First-principles data

Within PET-OMAD-S (machine-learned potential), NaLiC2 (Imm2) (+3% biaxial strain in the (010) plane, other dimensions held) is found to have a strain energy of 4.771 meV atom⁻¹ and an average of the two in-plane principal stresses (tension taken as positive) of 1.579 GPa.
Ti3CN2 (P-3m1, No. 164) was studied in DFT (PBEsol), where its average DOS within approximately ±0.2 eV of the Fermi level equals 0.375 states/eV per atom.
Pb2AsTaO6 (Amm2, No. 38) (in the unit cell of Pb2SbTaO6) was studied in HSE06@PBE, where its computed direct gap E_g,dir equals 2.422 eV.
rock-salt ScAs (Fm-3m) was studied in DFT (PBE), where its average DOS within approximately ±0.2 eV of the Fermi level equals 0.136 states/eV per atom, its intraband plasma frequency ω_p (isotropic average) equals 2.887 eV and its direction-averaged ρλ equals 41.94 10⁻¹⁶ Ω m².